First-principles data

[r2SCAN shifted to the HSE06 gap] TlZnP3O9 (Pbcm): refractive index n along [100] at λ = 589 nm = 1.70, b-axis refractive index at 589 nm = 1.69, real part of the refractive index for E ∥ c at 589 nm = 1.69